Computed values

| compound | method | ΔEf [eV per atom] |
|---|---|---|
| yellow-phase CsSnI₃ | rev-vdW-DF2 | -1.0 |